Calculated properties

DFT-LDA predicts that Al3 Hg2 Sc6 Zn1 (Cmmm) (remark: doubtful: it includes the strain energy of another functional's geometry) has an enthalpy of mixing ΔH_mix from the P4/mmm end members Sc2ZnAl and Sc2HgAl of 4.776 meV atom⁻¹.